First-principles data

At the ωB97M-V/SMD//B3LYP-D4 with no outer waters level, the half-cell reaction [Sn(OH)<sub>5</sub>(H<sub>2</sub>O)]⁻ + 2 H⁺ + 2 e⁻ ⇌ [Sn(OH)<sub>3</sub>]⁻ + 3 H<sub>2</sub>O (aqueous) (remark: this method missed its lab check; the method's mean absolute error on like measurements is 0.49 V) shows a standard electrode potential vs SHE of 0.25 V.
According to rev-vdW-DF2//r²SCAN+rVV10, bis(ethylcyclopentadienyl)ruthenium adsorbed on a full inhibitor layer of butanethiol (bound by BuSH + OH* → C4H9S* + H2O; 5.2 per nm²), less one molecule per cell, on a-InGaZnO<sub>4</sub> with a surface OH coverage of 6.9 per nm² (1.16 nm² cell) (remark: not checked against measurements; one patch of a glass that a learned potential made; the slab has a lower form) has an E<sub>ads</sub> of the molecule (negative = bound) of -0.65 eV.
According to transition-state theory on HSE06-D3(BJ)//r²SCAN+rVV10 (no better than guessing on published processes), the initial uptake of trichloro(cyclopentadienyl)hafnium with no inhibitor on Si(100)-(2×1):H with one H per dimer atom versus amorphous SiO<sub>2</sub> with 4.1 OH nm⁻² (precursor at 10 Pa) (remark: r2SCAN+rVV10 missed its lab check on sticking probabilities; first steps on ideal surfaces, not a film's selectivity; one patch of a glass that a learned potential made; the limits are for a further step that takes 1 s or no time; the slab has a lower form; this approach missed its lab check on selectivity; uptake on H-terminated Si may be too low; uptake on SiO2 may be too low) has a log10(uptake rate on H-terminated Si / uptake rate on SiO<sub>2</sub>) at 150 °C (lower bound) of -22.0, a log10(uptake rate on H-terminated Si / uptake rate on SiO<sub>2</sub>) at 250 °C (lower bound) of -18.1, a log10(uptake rate on H-terminated Si / uptake rate on SiO<sub>2</sub>) at 350 °C (lower bound) of -15.1, an upper-bound log10 relative uptake rate on H-passivated Si with respect to SiO<sub>2</sub> at 150 °C of -11.8, an upper-bound log10 relative uptake rate on H-passivated Si with respect to SiO<sub>2</sub> at 250 °C of -9.6 and an upper-bound log10 relative uptake rate on H-passivated Si with respect to SiO<sub>2</sub> at 350 °C of -7.9.
At the DFT-r2SCAN level, substitutional Ru on the Ga site (RuGa) in CuAu-type As<sub>2</sub>GaIn (an ordered alloy, in its lowest form at each charge) (remark: not checked against measurements) shows a V<sub>rel</sub> (q = 0) of -3.9 Å^3, a dE_f/dε for biaxial strain in the (001) plane, tension positive, q = 0 of -12 meV/%, a min ∂E<sub>form</sub>/∂ε for uniaxial stress along tetragonal [100], tension positive, minimum taken over orientations, charge state q = 0 of -38 meV/% and an upper limit over orientations of the formation energy vs. tensile strain slope, [100] uniaxial stress in the tetragonal setting, charge 0 of 26 meV/%.
At the ωB97M-V/SMD//B3LYP-D4 level, acid hydrolysis of the Si–O bond in the low-k organosilicate cluster model Si(CH<sub>3</sub>)<sub>2</sub>(OH)-OSi(OH)<sub>3</sub> by aqueous H<sub>3</sub>O⁺ (3 further explicit waters, etchant at 1 mol/L, associative path) (remark: this method missed its lab check; probably too high, as the hydronium must stay beside the bond) shows a contribution of the gas-phase electronic energy to Δ‡G at T = 25 °C of 11.3 kJ mol⁻¹, an implicit-solvent correction to the activation free energy at 25 °C of 10.6 kJ mol⁻¹, a contribution of the zero-point energy change to the free energy of activation at 25 °C of 14.3 kJ mol⁻¹, a thermal enthalpy term in the activation free energy at 25 °C of -3.7 kJ mol⁻¹ and a -TΔS term in the Gibbs free energy barrier at 25 °C of 62.6 kJ mol⁻¹.
According to RPBE//rev-vdW-DF2, SiHOH_ads → SiOH_ads + H_ads on silicon-terminated tetragonal MoSi<sub>2</sub>(112) (remark: not checked against measurements; the surface itself rearranges) has a reaction energy with each species adsorbed separately of -0.20 eV.
According to binary-encounter-Bethe (BEB) theory on Hartree-Fock orbitals with an ωB97M-V threshold, gaseous TaCl5(py) (name: pentachloro(pyridine)tantalum) (remark: not checked against measurements; Hartree-Fock's electronic state may differ from DFT's) has an ionization rate constant K<sub>iz</sub> for Maxwellian electrons at T<sub>e</sub> = 2 eV of 4.4e-16 m³/s, an ionization rate constant K<sub>iz</sub> for Maxwellian electrons at T<sub>e</sub> = 3 eV of 4.5e-15 m³/s, an ionization rate constant K<sub>iz</sub> for Maxwellian electrons at T<sub>e</sub> = 5 eV of 3.4e-14 m³/s and an ionization rate constant K<sub>iz</sub> for Maxwellian electrons at T<sub>e</sub> = 10 eV of 1.9e-13 m³/s.
At the PBE0-D3(BJ)/SMD//B3LYP-D4 level, the aqueous cleavage of the Si-O bond of Si(CH3)3-OSi(OH)3 (a cluster model of a silylated oxide or low-k film) by HF (3 further explicit waters, etchant at 1 mol/L, associative path) (remark: this method missed its lab check; the change with temperature is unreliable) shows a log10 of the pseudo-first-order Eyring rate constant per bond in s⁻¹ at 80 °C and 1 mol/L etchant of -6.4.